Calculated properties

Within HSE06 (partly with r2SCAN force constants) + T-matrix and Boltzmann transport, an interstitial B atom in diamond cubic Si (#227) (-1 charge state, 1 × 10²⁰ defects per cm³, excluding phonon scattering by free carriers) (remark: the same calculation in r2SCAN missed its lab check on dopants that give free carriers; rough, as its electronic state depends on the k-points) is found to have a reduction of the lattice thermal conductivity at 300 K of 54 % and an added thermal resistivity at 300 K of 6.8 m K/kW.
Within HSE06, Be on Cd's site in zinc-blende CdTe (F-43m) is found to have a distance from the Be atom to its nearest neighbour, Te (charge 0) of 2.52 Å and a displacement of the Be atom from the lattice site (charge 0) of 0.06 Å.